- ion-pair production in the gas phase (e + AlF(OH) → Al(OH)⁺ + F⁻ + e): B2GP-PLYP-D3(BJ)//ωB97X-D3(BJ) (remark: not checked against measurements) thermochemical threshold energy at 0 K 10.15 eV
- gaseous NiF3, name: nickel trifluoride: B2GP-PLYP-D3(BJ)//ωB97X-D3(BJ) (remark: an electronic state is unsure) electronic energy of the doublet relative to the quartet 0.54 eV
- gas-phase dissociation ZnMe(GeH3)⁻ → Zn(GeH3) + CH3⁻: ωB97M-V//ωB97X-D3(BJ) (remark: not checked against measurements) dissociation energy at 0 K 2.97 eV
- triclinic ordered Hf0.5Zr0.5O2 in P-1, interstitial Na atom, an ordered alloy: DD-RSH-CAM (remark: a lower state may be missing; the carriers may be the host's own; this method missed its lab check on levels) zero phonon line (hole capture at charge 0) 5.80 eV, relaxation energy (hole capture at charge 0) 1.05 eV, emission peak if radiative (hole capture at charge 0) 4.75 eV, emission width at 300 K (hole capture at charge 0) 0.67 eV